monoclinic hafnium oxide (P21/c), Sn dopant on a Hf site, charge -2, atom: Sn with 7 O at 2.14 to 2.60 Å, part of the defect
functional: r²SCAN ΔSCF
remark: such values missed their lab check, which had only other elements
Sn 3d core-level binding energy shift relative to substitutional Sn on the Hf site in charge state 0: -2.40 eV
initial-state contribution to the Sn 3d core-level shift relative to substitutional Sn on the Hf site in charge state 0: -2.23 eV
final-state component of the Sn 3d CLS (vs. Sn_Hf with q = 0): -0.17 eV

IGZO (InGaZnO4) (P2/m), Sn dopant on an In site, Ga and Zn ordered in rows, charge +1, on the In site with 6 O at 2.17 to 2.23 Å, atom: Sn with 6 O at 2.08 to 2.13 Å, part of the defect
functional: r²SCAN ΔSCF
remark: such values missed their lab check, which had only other elements
Sn 3d core-level binding energy shift relative to substitutional Sn on the Ga site in charge state +1: -0.27 eV
initial-state contribution to the Sn 3d core-level shift relative to substitutional Sn on the Ga site in charge state +1: -0.24 eV
final-state component of the Sn 3d CLS (vs. Sn_Ga with q = +1): -0.03 eV

rutile tin dioxide, Re dopant on a Sn site, charge +3, atom: Sn with 6 O at 2.02 to 2.23 Å, 3.2 Å from the defect
functional: HSE06 ΔSCF on r²SCAN geometries
remark: such values missed their lab check, which had only other elements
ΔEB(Sn 3d) relative to the perfect crystal: 1.44 eV

diamond cubic Si (Fd-3m), N on Si's site next to Sn on Si's site, charge +1, atom: Sn with 1 N at 2.41 Å and 3 Si at 2.57 Å, part of the defect
functional: r²SCAN ΔSCF
remark: such values missed their lab check, which had only other elements; one k-point can split like atoms by about 0.3 eV; less sure, as charge may have moved towards the hole
Sn 3d core-level binding energy shift relative to substitutional Sn on the Si site in charge state 0: 1.10 eV
final-state component of the Sn 3d CLS (vs. Sn_Si with q = 0): 0.03 eV

beta-gallium oxide, Sn-O pair (Sn(Ga)–O(i)), charge -1, on the O site with 3 Ga at 1.84 to 1.94 Å and the Ga site with 6 O at 1.94 to 2.07 Å, atom: Sn with 7 O at 2.06 to 2.21 Å, part of the defect
functional: HSE06 ΔSCF on r²SCAN geometries
remark: such values missed their lab check, which had only other elements
Sn 3d core-level binding energy shift relative to substitutional Sn on the Ga site in charge state +1: -0.95 eV

alpha-quartz SiO2 (P3221), Sn on Si's site next to interstitial O, charge -2, atom: Sn with 5 O at 1.95 to 2.04 Å, part of the defect
functional: HSE06 ΔSCF on r²SCAN geometries
remark: such values missed their lab check, which had only other elements
Sn 3d core-level binding energy shift relative to substitutional Sn on the Si site in charge state 0: -2.74 eV

α-SnO (P4/nmm), vacancy of O, charge +2, atom: Sn with 3 O at 2.12 to 2.18 Å, 2.4 Å from the defect
functional: r²SCAN ΔSCF
remark: such values missed their lab check, which had only other elements
ΔEB(Sn 3d) relative to the perfect crystal: 0.35 eV
initial-state contribution to the Sn 3d core-level shift relative to the perfect crystal: 0.51 eV
final-state contribution to the Sn 3d core-level shift relative to the perfect crystal: -0.16 eV

bixbyite indium oxide, Sn-O pair (Sn(In)–O(i)), charge +1, on the In site with 6 O at 2.13 to 2.23 Å, atom: Sn with 6 O at 2.02 to 2.15 Å, part of the defect
functional: r²SCAN ΔSCF
remark: such values missed their lab check, which had only other elements
Sn 3d core-level binding energy shift relative to substitutional Sn on the In site in charge state +1: -0.02 eV
initial-state contribution to the Sn 3d core-level shift relative to substitutional Sn on the In site in charge state +1: -0.02 eV
final-state component of the Sn 3d CLS (vs. Sn_In with q = +1): 0.00 eV